DFT results

1T-ZrS2; r2SCAN+D3(BJ) (remark: doubtful: two programs disagree under rev-vdW-DF2); volume 23 Å³ per atom